r2SCAN+D3(BJ)-ATM predicts that lithium incorporated on the silver sublattice (Li(Ag)) in orthorhombic SrAg2Al5 (space group Immm, orthorhombic) (1 in every 8 substituted) has a density of states within about 0.4 eV of the Fermi level of 0.271 states/eV per atom.
DFT-PBEsol predicts that tetragonal Mg4NbPd5 (space group P4/mmm, tetragonal) has a lowest optical phonon at the zone centre (negative if imaginary) of 53.26 cm⁻¹.
DFT-r2SCAN gives monoclinic Ti3NbCo4Si4 (space group Pm, monoclinic) a density of 5.596 g/cm³, a mean distance to the nearest neighbour of 2.376 Å, a lattice constant a of 6.604 Å, a lattice constant b of 3.809 Å, a lattice constant c of 7.238 Å and a β of the conventional cell of 107.7 °.
HSE12 predicts that Ir substituting for Co (4-fold site) in MgCo6AsP3 (space group P-6m2) (1 in 18) has a density of states within about 0.4 eV of the Fermi level of 0.251 states/eV per atom.
DFT-r2SCAN gives rhombohedral Rb5CuSb2 (space group R-3m, rhombohedral) a mean electron mass of 0.21 m_e.
DFT-PBEsol gives cubic Ti8V3CrIr4 (space group Pm-3m, cubic) a calculated band gap of 0.00 eV.
DFT-HSE06 gives a (110)-oriented surface of cubic Ti2WAl (space group Fm-3m, cubic) (thickness t = 6.7 Å) a density of states within about 0.2 eV of the Fermi level of 0.549 states/eV per atom.
TM predicts that silicon incorporated on the phosphorus sublattice (Si(P)) in orthorhombic RbKAuP (space group Ama2, orthorhombic) (1 in every 8 substituted) has a net spin moment of the cell of 1 μB and a largest spin moment on one atom of 0.139 μB.